Simulation summary

## C$_{10}$H$_7$Sb$_3$ (P$\bar{1}$)
r2SCAN+D3(BJ) results
remark: without LO-TO splitting
highest phonon wavenumber at q = 0 (without LO–TO splitting): 3174 cm-1

## HgNiPtTi (I$\bar{4}$m2)
SevenNet-0 (machine-learned potential) results
remark: doubtful: it relaxed to a cell whose proportions differ from the given one's by over 8%; without LO-TO splitting
highest phonon wavenumber at q = 0 (without LO–TO splitting): 158 cm-1

## Hf$_4$MoN$_3$ (P6$_3$/mmc)
DFT (PBEsol) results
average volume per atom: 13 Å3/atom

## 1T-ZrTe2 (P-3m1), +3.6% shear strain between [11-20] and [1-100]
DFT (PBEsol) results
density of states N(E) averaged over approximately E$_F$ ± 0.2 eV: 0.321 states/eV per atom
avg. Fermi velocity v$_F$: 4.614 10⁵ m/s